Crystal	Space group	Functional	Calculated smallest direct gap [eV]
SnHf2SiO8	Cmmm	HSE06	3.630